CuCl⁻ formation by electron attachment to gas-phase CuFCl with loss of a neutral fluorine atom; B2GP-PLYP-D3(BJ)//ωB97X-D3(BJ) (remark: not checked against measurements); thermodynamic energy threshold E_thr at 0 K: 1.51 eV
gas-phase dissociative electron attachment e⁻ + Co(acac) → Co + acac⁻, acac: acetylacetonato; ωB97M-V//ωB97X-D3(BJ) (remark: not checked against measurements); thermodynamic energy threshold E_thr at 0 K: 1.18 eV
the gas-phase dissociative electron attachment e⁻ + GeMe2F2 → GeMeF2⁻ + CH3; r2SCAN-D4//ωB97X-D3(BJ) (remark: not checked against measurements); thermodynamic energy threshold E_thr at 0 K: 0.87 eV
WS⁻ formation by electron attachment to gas-phase WSF with loss of a neutral fluorine atom; PBE0-D3(BJ)//ωB97X-D3(BJ) (remark: not checked against measurements; includes a large, rough spin-orbit shift; a ground state's spin is unsure); thermodynamic energy threshold E_thr at 0 K: 4.50 eV
gas-phase ion-pair formation e⁻ + Hdmap → (CH3)2NCH2CHCH3⁺ (rearranged) + OH⁻ + e⁻, parent molecule: 1-dimethylamino-2-propanol; B2GP-PLYP-D3(BJ)//ωB97X-D3(BJ) (remark: not checked against measurements); thermodynamic energy threshold E_thr at 0 K: 7.03 eV
gas-phase dissociative ionization e⁻ + SiCpCl2 → SiCl2⁺ + Cp + 2 e⁻; ωB97M-V//ωB97X-D3(BJ) (remark: not checked against measurements); thermodynamic energy threshold E_thr at 0 K: 10.73 eV
the gas-phase dissociative ionization e⁻ + CuCl(SMe2) → Cu(SMe2)⁺ + Cl + 2 e⁻; r2SCAN-D4//ωB97X-D3(BJ) (remark: not checked against measurements); thermodynamic energy threshold E_thr at 0 K: 10.88 eV
Br⁺ fragment ion production via e⁻ + HfBr2 → HfBr + Br⁺ + 2e⁻ in the gas phase; ωB97M-V//ωB97X-D3(BJ) (remark: not checked against measurements; includes a large, rough spin-orbit shift; spin-contaminated); thermodynamic energy threshold E_thr at 0 K: 16.24 eV
gas-phase ion-pair formation e⁻ + Y(EtCp)2 → Y(EtCp)⁺ (rearranged) + EtCp⁻ + e⁻; r2SCAN-D4//ωB97X-D3(BJ) (remark: not checked against measurements); thermodynamic energy threshold E_thr at 0 K: 7.51 eV
gas-phase EI fragmentation pathway RuH(CO)3 + e⁻ → [RuH(CO)2]⁺ + CO + 2e⁻; r2SCAN-D4//ωB97X-D3(BJ) (remark: not checked against measurements); thermodynamic energy threshold E_thr at 0 K: 9.28 eV
gas-phase dissociative ionization e⁻ + GaMeBr2 → GaMeBr + Br⁺ + 2 e⁻; CCSD(T)//ωB97X-D3(BJ) (remark: not checked against measurements); thermodynamic energy threshold E_thr at 0 K: 15.47 eV
SnI3⁺ formation from gas-phase SnFI3 (e⁻ + SnFI3 → SnI3⁺ + F + 2e⁻); ωB97M-V//ωB97X-D3(BJ) (remark: not checked against measurements); thermodynamic energy threshold E_thr at 0 K: 12.21 eV